r2SCAN meta-GGA run on La4SbTe7 in P-4m2, neutral La vacancy (next to 9 Te), 24-atom cell finished: mean outward shift of the defect site's first shell of neighbours = 0.017 Å, largest shift of a host atom = 0.137 Å
HSE06 hybrid DFT run on MgCd2ZnO4 in C2/m, #12 finished: calculated widest gap near the Fermi level = 2.117 eV, calculated gap between filled and empty levels = 2.117 eV
SevenNet-l3i5 (machine-learned potential) run on Cd3ZnTe4 in Pm, #6, neutral Cd on the Zn site (Cd_Zn), 32-atom supercell, referenced to the pure elements finished: formation energy = -0.06 eV
r2SCAN meta-GGA run on WMoIrAg, (001)-oriented film, about 10 Å thick, orientation given in the ordered crystal's axes, with niobium in place of the outermost molybdenum finished: density of states within about 0.2 eV of the Fermi level = 0.659 states/eV per atom